Computed values

With hybrid DFT (HSE06), we obtain for a-Se55.5Ge27Te17.5 (remark: a learned potential made the glass) a computed bandgap without tail states of 1.94 eV.
With r²SCAN with HSE06's shift, we obtain for a-Ta2O5-ZrO2 (molar ratio 44.9:55.1) (remark: a learned potential made the glass) a computed Tauc-plot optical bandgap of 4.75 eV and a refractive index n at λ = 633 nm of 2.134.
Calculations on a-Si0.85B0.15O0.77N0.77 with r²SCAN+rVV10 (remark: a learned potential made the glass) yield a ρ of 2.646 g/cm3, an elastic modulus (E) of 153 GPa, a mean number of nearest neighbours around a cation of 3.85, a mean bond length of 1.661 angstrom and an E_form of -1.86 eV per atom.
With r²SCAN+rVV10, we obtain for a-ZrO2-Al2O3-Nb2O5-Ta2O5 (molar ratio 75:11.2:8.1:5.6) (remark: a learned potential made the glass) a ρ of 5.404 g/cm3, an elastic modulus (E) of 130 GPa, a mean number of nearest neighbours around a cation of 6.12, a mean bond length of 2.062 angstrom and an E_form of -3.41 eV per atom.